Simulation summary

The (110) surface of wurtzite-stannite Cu2CdGeS4 [Pmn21] (ending in CdS over CuS) was studied in r2SCAN meta-GGA, where its scalar surface stress ½ Tr f (positive if tensile) equals -0.3 N/m.

VMn (110) [Pm-3m] (outermost layer VMn, subsurface VMn) was studied in r2SCAN meta-GGA, where its scalar surface stress ½ Tr f (positive if tensile) equals -0.1 N/m.

FeCoAs (10-10) [P-62m] (outermost layer Fe, subsurface As) was studied in r2SCAN meta-GGA, where its scalar surface stress ½ Tr f (positive if tensile) equals 0.5 N/m.

Ba4PtO6 (11-20) [R-3c] (outermost layer 2 Ba, subsurface 2 O) was studied in r2SCAN meta-GGA, where its scalar surface stress ½ Tr f (positive if tensile) equals 0.8 N/m.